DFT results

Task: estimate the DFT (r2SCAN) result for OScY3 (space group Pm-3m).
Answer: mass that the first step takes up as Mg 18.5 %

Q: What does DFT (r2SCAN) give for Lu2Se (space group P63/mmc)?
A: The mass that the first step takes up as Mg is 6.6 %.